Simulation summary

When tetragonal BiIn2Pt4Ti4Sb [I-4] (+4.5% [110] uniaxial strain, lateral dimensions fixed) is calculated with r2SCAN meta-GGA, the strain-induced change in total energy is 25.71 meV/atom and the uniaxial stress (tension positive) is 8.709 GPa.

We ran DFT (PBEsol) on orthorhombic Al2PtRu2Ti [Cmmm] (remark: without LO-TO splitting) and found that its maximum zone-center phonon frequency (no LO-TO splitting) is 352 cm-1.

When triclinic ZnCdMgS3 [P1] (in the unit cell of MgCdZnSe3) is calculated with DFT (PBEsol), the static k value is 10.6.

When tetragonal SnCuNi [I4/mmm] is calculated with DFT (PBEsol) (remark: without LO-TO splitting), the maximum zone-center phonon frequency (no LO-TO splitting) is 236 cm-1.